Crystal & Space group & Method & Atomic volume [A^3/atom] \\
\hline
CuPbBi2 & P4/mmm & PET-OMat-S (machine-learned potential) & 26.9 \\
Sr3IrFeO6 & R-3c & PBE+U & 13.8 \\